Simulation summary

| compound | space group | system | method | result |
|---|---|---|---|---|
| GaN (gallium nitride) | P6$_{3}$mc | wurtzite phase, under pure shear stress on the (0001) plane in the [2$\bar{1}$$\bar{1}$0] direction | DFT (r2SCAN) | Cauchy shear stress τ under 21% shear deformation 17.0 GPa; Cauchy shear stress τ under 24.5% shear deformation 18.5 GPa; Cauchy shear stress τ under 28% shear deformation 19.4 GPa; Cauchy shear stress τ under 31.5% shear deformation 19.6 GPa; Cauchy shear stress τ under 35% shear deformation 18.9 GPa |
| Si | Fd-3m | in shear on (111) along [11-2], other stresses relaxed | DFT (r2SCAN) | Cauchy shear stress τ under 21% shear deformation 8.23 GPa; Cauchy shear stress τ under 24.5% shear deformation 8.64 GPa; Cauchy shear stress τ under 28% shear deformation 9.03 GPa; Cauchy shear stress τ under 31.5% shear deformation 9.21 GPa; Cauchy shear stress τ under 35% shear deformation 9.25 GPa; Cauchy shear stress τ under 38.5% shear deformation 9.24 GPa |